Simulation summary

MACE-MPA-0+D3(BJ) (machine-learned potential) gives BiIn2GaO6 (R3) a bulk elastic modulus of 143 GPa. GGA-PBEsol predicts that La2S2Te (I4/mmm) (under 4 GPa pressure) has a volume of 26.6 Å3/atom. HSE06@PBE predicts that HfSnO4 (P4/mmm) has a theoretical band gap of 2.39 eV. r²SCAN gives ordered Ba0.5Sr0.5TiO3 (P4/mmm) (under biaxial strain of -0.5% in the (110) plane) an elastic strain energy of 0.897 meV atom⁻¹ and a half-trace of the in-plane stress tensor (compression negative) of -1.983 GPa. HSE06@PBE gives a two-dimensional crystal of W2MoSe6 a CBM depth below vacuum of 3.16 eV. GGA-PBEsol gives Al4GaN5 (R3m) (+1.6% biaxial strain in the (0001) plane, other dimensions held) an average nearest-neighbor distance of 1.911 Å, a smallest first-neighbour distance of gallium of 1.947 Å and a longest Ga bond length in the first coordination shell of 1.967 Å. GGA-PBE predicts that ordered In0.5Ga0.5P0.5Sb0.5 (P3m1) (under biaxial strain of -0.8% in the (0001) plane) has a (0001) out-of-plane strain of 0.396 %. WC gives B11 TiCu (under biaxial strain of +0.5% in the (100) plane) (remark: doubtful: it includes the strain energy of another functional's geometry) an elastic strain energy of 0.450 meV atom⁻¹. GGA-PBEsol predicts that GaTaN2O (C2/m) has a calculated density of 8.164 g/cm^3, an average nearest-neighbor distance of 1.933 Å, a length of lattice vector a of 7.594 Å, a lattice constant b of 7.928 Å, a c lattice constant of 5.132 Å and an interaxial angle β in the conventional cell of 129.1 deg. BLYP+D3(BJ) predicts that Ga2SeS (P63mc) (-1.5% biaxial strain in the (0001) plane, other dimensions held) has a theoretical direct gap Eg,dir of 1.115 eV. HSE06@PBE predicts that ordered W0.5Mo0.5O3 (Imma) has a theoretical band gap of 1.83 eV. GFN1-xTB (tight binding) predicts that Co3PdSi4 (R3) (under 12 GPa pressure) has a volume of 11.5 Å3/atom. GGA-PBE gives ordered In0.5Ga0.5AlO3 (Cm) (uniaxial [100] strain of -3%) a CBM effective mass of 0.27 mₑ. HSE06@PBE gives In3GaAl2N6 (P3m1) (under biaxial strain of +1.2% in the (11-20) plane) a theoretical band gap of 1.49 eV. r²SCAN gives Hf2ZrRuN4 (Pmmm) (under biaxial strain of -0.8% in the (001) plane) a length of lattice vector a of 3.186 Å, a lattice constant b of 4.499 Å, a c lattice constant of 6.231 Å, a calculated density of 11.25 g/cm^3, an average nearest-neighbor distance of 2.210 Å and a smallest first-neighbour distance of zirconium of 2.247 Å. HSE06 gives Li2SnF6 (P-31m) (uniaxial [11-20] strain of +1%) a theoretical band gap of 7.33 eV.